[optB88-vdW] Ni₄Bi₃PTe₄ (P3m1) (remark: doubtful: it includes the strain energy of another functional's geometry): formation energy per atom = -0.1 eV/atom